Computed values

| Crystal | Space group | Case | Method | Remark | Result |
|---|---|---|---|---|---|
| Ta$_{3}$Mo intermetallic | #139 | (100) surface plane, 6.9 Å film | DFT (LDA) | doubtful | N(E) within ~0.2 eV of E$_{F}$ 1.162 states/eV per atom |
| MgZnIn | - | (11-20) film, about 9 Å thick | DFT-r2SCAN | doubtful | N(E) within ~0.2 eV of E$_{F}$ 0.457 states/eV per atom |
| Zr6MoAg | C2/m | (100) surface, 4.7 Å film | DFT-HSE06 | - | N(E) within ~0.2 eV of E$_{F}$ 0.788 states/eV per atom |
| Ag$_{2}$Zn$_{8}$Ga intermetallic | #12 | (001) surface plane, 12.7 Å film | DFT-PBEsol | - | N(E) within ~0.2 eV of E$_{F}$ 0.270 states/eV per atom |
| Pt$_{2}$TaS$_{3}$Se$_{3}$ | #8 | freestanding sheet, 1 layer | rev-vdW-DF2 | - | N(E) within ~0.2 eV of E$_{F}$ 0.465 states/eV per atom |
| Ni$_{3}$Cu intermetallic | #166 | (11$\bar{2}$0) surface plane, 4.9 Å film | DFT-HSE06 | - | N(E) within ~0.2 eV of E$_{F}$ 0.325 states/eV per atom; spin polarization near E$_{F}$ -13.00 %; largest local magnetic moment (spin contribution) 1.079 Bohr magnetons |
| Nb2WMo6 | C2/m | (110) surface, 8.4 Å film | DFT-HSE06 | - | N(E) within ~0.2 eV of E$_{F}$ 0.623 states/eV per atom |
| SrSb$_{2}$ (strontium antimonide) | #11 | (010) surface plane, 13.0 Å film | WC | - | N(E) within ~0.2 eV of E$_{F}$ 0.350 states/eV per atom |
| LaCoNiP2 | - | (100) film, about 8 Å thick, with Sc for the outermost La | DFT-PBEsol | - | N(E) within ~0.2 eV of E$_{F}$ 0.603 states/eV per atom |
| Mg2Zr2Ti | I4/mmm | (110) surface, 6.4 Å film | DFT-HSE06 | - | N(E) within ~0.2 eV of E$_{F}$ 0.918 states/eV per atom |
| MgPtIn | I4mm | (100) surface, 5.2 Å film | DFT (LDA) | - | N(E) within ~0.2 eV of E$_{F}$ 0.408 states/eV per atom |
| TiTaNiAu | P4mm | - | TASK | - | N(E) within ~0.2 eV of E$_{F}$ 0.441 states/eV per atom; average electron speed at the Fermi level 4.893 10⁵ m/s |
| La2Au | Pnma | (001) surface, 18.8 Å film | r2SCAN+SOC | - | N(E) within ~0.2 eV of E$_{F}$ 0.998 states/eV per atom |
| Nb5Pd4Au | P4/mmm | (110) surface, 7.9 Å film | DFT (LDA) | - | N(E) within ~0.2 eV of E$_{F}$ 1.032 states/eV per atom |
| V$_{5}$Ga$_{3}$ intermetallic | #119 | (100) surface plane, 3.6 Å film | DFT-r2SCAN | - | N(E) within ~0.2 eV of E$_{F}$ 0.775 states/eV per atom |
| Pd$_{6}$Cu$_{2}$Ge (palladium copper germanide) | #189 | (10$\bar{1}$0) surface plane, 18.8 Å film | HSE03 | - | N(E) within ~0.2 eV of E$_{F}$ 0.304 states/eV per atom |
| Rh$_{4}$Pt intermetallic | #87 | (110) surface plane, 8.5 Å film | DFT (LDA) | - | N(E) within ~0.2 eV of E$_{F}$ 1.691 states/eV per atom |
| MgPd2As | Cmcm | (001) surface, 10.8 Å film | DFT-PBEsol | - | N(E) within ~0.2 eV of E$_{F}$ 0.520 states/eV per atom |
| PbNbF$_{6}$ (lead niobium fluoride) | #225 | (110) surface plane, 9.4 Å film | optPBE-vdW | doubtful: a missing or small moment may come from starting with too little spin, or none | N(E) within ~0.2 eV of E$_{F}$ 1.336 states/eV per atom |
| SrZnSn$_{2}$ intermetallic | #11 | (010) surface plane, 9.0 Å film | r2SCAN+SOC | doubtful | N(E) within ~0.2 eV of E$_{F}$ 0.308 states/eV per atom |
| BaPd$_{2}$Ag$_{4}$ intermetallic | #139 | (100) surface plane, 10.5 Å film | DFT-HSE06 | - | N(E) within ~0.2 eV of E$_{F}$ 0.238 states/eV per atom |
| VMnFeGa intermetallic | #216 | (110) surface plane, 8.0 Å film | r2SCAN+rVV10 | doubtful | N(E) within ~0.2 eV of E$_{F}$ 0.615 states/eV per atom; spin polarization near E$_{F}$ -10.55 %; largest local magnetic moment (spin contribution) 3.952 Bohr magnetons |
| HfNb$_{2}$B$_{4}$ (hafnium niobium boride) | #71 | - | DFT (LDA) | - | N(E) within ~0.2 eV of E$_{F}$ 0.160 states/eV per atom |
| MnPd$_{10}$ intermetallic | #12 | (001) surface plane, 11.8 Å film | DFT-r2SCAN | - | N(E) within ~0.2 eV of E$_{F}$ 1.096 states/eV per atom; spin polarization near E$_{F}$ -39.44 %; largest local magnetic moment (spin contribution) 4.223 Bohr magnetons |